DFT results

With r2SCAN+rVV10, we obtain for individual Ca atom on a free-standing 1H-MoSe₂ monolayer in which O occupies one Se site of the upper Se plane (remark: this method missed its lab check) an Eb at the lowest-energy site, relative to the free atom (positive = bound) of 2.61 eV, an energy at the penetration transition state, referenced to the free atom of 1.64 eV, an energy change on moving one Ca atom from the bulk to its most stable site of -0.37 eV, a transition-state energy for passing through the sheet, relative to bulk Ca of 3.87 eV, a ΔE_min (ref. adatom on pristine sheet) of -1.18 eV and a saddle-point energy for permeation through the sheet, relative to an adatom on the pristine sheet of 3.06 eV.